DFT results

Crystal; Theory; Remark; ε(0)
amorphous indium tin silicon oxide (Sn/(In+Sn+Si) = 0.35, Si/(In+Sn+Si) = 0.29); r2SCAN; a learned potential made the glass; 11.573
amorphous Ta76Ti14Ge10 oxide; r2SCAN; a learned potential made the glass; 20.609
amorphous aluminum titanium lanthanum oxide (Ti/(Al+Ti+La) = 0.29, La/(Al+Ti+La) = 0.1); r2SCAN; a learned potential made the glass; 16.177
amorphous titanium tellurium oxide (Ti0.35Te0.65O2); r2SCAN; a learned potential made the glass; 27.756
amorphous SiBON (30.6 at.% Si, 7.2 at.% B, 43 at.% O and 19.3 at.% N); r2SCAN; a learned potential made the glass; 4.925
amorphous silicon boron potassium oxide (B/(Si+B+K) = 0.38, K/(Si+B+K) = 0.07); r2SCAN; a learned potential made the glass; 4.202
amorphous (In0.73Ga0.27)2O3; r2SCAN; a learned potential made the glass; 14.494
amorphous hafnium zirconium magnesium lanthanum oxide (Zr/(Hf+Zr+Mg+La) = 0.27, Mg/(Hf+Zr+Mg+La) = 0.16, La/(Hf+Zr+Mg+La) = 0.1); r2SCAN; a learned potential made the glass; 19.856
amorphous Si0.392C0.486N0.122:H (26 at.% H, 1.934 g/cc); r2SCAN; a learned potential made the glass; 6.787
amorphous B–N (56 at.% B and 44 at.% N, 2.359 g/cc); r2SCAN; a learned potential made the glass; 7.603
amorphous silicon calcium oxide (Ca/(Si+Ca) = 0.18); r2SCAN; a learned potential made the glass; 5.371
amorphous tantalum hafnium oxide (Hf/(Ta+Hf) = 0.31); r2SCAN; a learned potential made the glass; 16.402
amorphous Ge36Si27Te21Se16; r2SCAN; a learned potential made the glass; 15.962
amorphous Al66Si24Y10 oxide; r2SCAN; a learned potential made the glass; 8.164
amorphous aluminum magnesium oxide (Mg/(Al+Mg) = 0.22); r2SCAN; a learned potential made the glass; 8.662
amorphous SiMgON (36.9 at.% Si, 3.6 at.% Mg, 23.8 at.% O and 35.7 at.% N); r2SCAN; a learned potential made the glass; 7.376